First-principles data

Hf<sub>0.5</sub>Zr<sub>0.5</sub>O<sub>2</sub> on SiO<sub>2</sub>/Si(001), Si atom (bonded to 4 O at 1.61 to 1.64 Å; 4.3 Å from the defect's centre; 2.5 Å into the amorphous SiO2 from the Si/SiO2 interface at the channel's lower face) at interstitial H (charge -1; 1.8 Å into the amorphous SiO2 from the SiO2/Hf0.5Zr0.5O2 interface nearest the channel's lower face) in a stack / PBEsol ΔSCF on HSE06 geometries (remark: atoms' shifts narrowly missed their lab check; one small model of the interface; the frozen core made Si's shifts 12% too large in test molecules; includes this model's interface dipole) / core-level Si 2p binding-energy shift (relative to the mean line inside the Si without the defect): 2.18 eV / initial-state part of the Si 2p shift (relative to the mean line inside the Si without the defect): 0.37 eV / final-state (screening) part of the Si 2p shift (relative to the mean line inside the Si without the defect): 1.81 eV
CuAu-I ordered In<sub>0.5</sub>Ga<sub>0.5</sub>As, (Si<sub>In</sub> + V<sub>In</sub>) complex, In and Ga in alternate (001) planes (the real alloy is mostly random), charge -2, atom: Si with 4 As at 2.39 to 2.43 Å, part of the defect / PBEsol ΔSCF on r2SCAN geometries (remark: such values missed their lab check; one k-point can split like atoms by about 0.3 eV; the frozen core may make Si's shifts 10 to 20% too large) / core-level Si 2p binding-energy shift (relative to Si on Ga's site at charge +1): -0.83 eV
coherent epitaxial Si<sub>0.5</sub>Ge<sub>0.5</sub> film on Si(001), Si atom (bonded to 4 Si at 2.35 to 2.63 Å; 2.1 Å from the defect's centre; 1.0 Å into the Si0.5Ge0.5 from the interface) at a Si vacancy (charge -2; 2.1 Å into the Si0.5Ge0.5 from the interface) in a stack / PBEsol ΔSCF on HSE06 geometries (remark: atoms' shifts narrowly missed their lab check; one small model of the interface; the frozen core made Si's shifts 12% too large in test molecules) / core-level Si 2p binding-energy shift (relative to the mean line inside the Si0.5Ge0.5 without the defect): -0.66 eV / initial-state part of the Si 2p shift (relative to the mean line inside the Si0.5Ge0.5 without the defect): -0.51 eV / final-state (screening) part of the Si 2p shift (relative to the mean line inside the Si0.5Ge0.5 without the defect): -0.15 eV
SiO<sub>2</sub>/4H-SiC (polar faces), Si atom (bonded to 3 O at 1.61 to 1.81 Å and 1 Si at 2.59 Å; 2.2 Å from the defect's centre; 2.0 Å into the amorphous SiO2 from the interface at the Si face (0001) of 4H-SiC) at an O vacancy with added 2 H (charge +2; 1.2 Å into the amorphous SiO2 from the interface at the Si face (0001) of 4H-SiC) in a stack / r2SCAN ΔSCF on HSE06 geometries (remark: atoms' shifts narrowly missed their lab check; one small model of the interface; the passivant doesn't stay bonded at the defect; the frozen core made Si's shifts 12% too large in test molecules; includes this model's interface dipole) / core-level Si 2p binding-energy shift (relative to the mean line inside the 4H-SiC without the defect): 3.08 eV